Calculated properties

amorphous InGaZnO4, O atom (bonded to 1 In, 1 Ga and 2 Zn at 1.88 to 2.35 Å), quenched structure 7, no defects by LAK on r2SCAN geometries (remark: such values missed their lab check; a learned potential made the glass) => nuclear quadrupole coupling constant C_Q of ¹⁷O 1.56 MHz